Computed values

When a free-standing 2D crystal of VTiSe2Te2 (isotropic in-plane strain of -2%) is calculated with DFT (PBE) (remark: doubtful), the WF is 4.51 eV.
We ran DFT (PBE) on Co3NiSi8 (Pm-3m) (at 4 GPa) and found that its near-Fermi-level density of states (DOS, window half-width ≈ 0.4 eV) is 0.291 states/eV per atom.
We ran revPBE on IrO2 (Pa-3) and found that its near-Fermi-level density of states (DOS, window half-width ≈ 0.4 eV) is 0.606 states/eV per atom, its G_VRH is 141.8 GPa, its Hill-averaged Young's modulus is 365.9 GPa, its elastic stiffness constant C11 is 452.8 GPa, its elastic stiffness constant C12 is 209.7 GPa and its elastic stiffness constant C44 is 157.2 GPa.
We ran DFT (r2SCAN) on InSc4YN6 (No. 12) (biaxial ε∥ = +0.8%, (001) plane) (remark: doubtful) and found that its conduction-band effective mass is 0.41 m0.
When AlAs (F-43m) is measured, the longitudinal speed of sound is 5.7 km/s (approximate, derived from GaAs/AlAs superlattice line frequencies with elastic model, along growth axis, Raman folded acoustic phonons). When AlAs (sphalerite, F-43m) is measured, the Debye temperature is 417 K. When wurtzite AlAs (P63mc) is calculated with DFT (PBEsol), the speed of sound (longitudinal, polycrystalline) is 5.771 km s⁻¹, the polycrystalline shear wave velocity is 3.204 km s⁻¹ and the θD from elastic constants is 373.9 K.
In experiments on NaF (Fm-3m), the bulk modulus is 48.5 GPa (single crystal, 300 K, from measured single-crystal elastic constants). We ran DFT-LDA on rock-salt sodium fluoride (No. 225) and found that its bulk modulus K is 62 GPa.
In experiments on SnTe (Fm-3m), the zone-centre TO phonon is 3.2 meV (rock salt, 4 K). When rock-salt tin monotelluride is calculated with DFT (PBEsol) (remark: without LO-TO splitting), the ω_max(Γ) is 37 cm^-1.
We ran GW (G0W0@PBE) on TlKI2 (No. 123) and found that its calculated band-gap energy is 3.91 eV.
When Ga2SbB3N6 (No. 156) is calculated with PBEsol+SOC, the calculated band-gap energy is 0.00 eV.
When ordered Ga0.5Al0.5P (No. 156) is calculated with DFT (PBE), the G_VRH is 47.84 GPa, the Hill-averaged Young's modulus is 119.5 GPa, the elastic stiffness constant C13 is 35.37 GPa, the elastic stiffness constant C33 is 172.0 GPa and the elastic stiffness constant C44 is 39.11 GPa.
We ran DFT (PBE) on Ta2NbV2C5 (No. 44) and found that its ΔEf is -0.54 eV atom⁻¹.
We ran rVV10 on ordered HgS0.5Se0.5 (No. 38) (in the Pb2SSe lattice) and found that its average nearest-neighbor distance ⟨dNN⟩ is 2.665 Å and its ⟨d⟩ from the Hg site to its 5 NNs is 3.006 Å.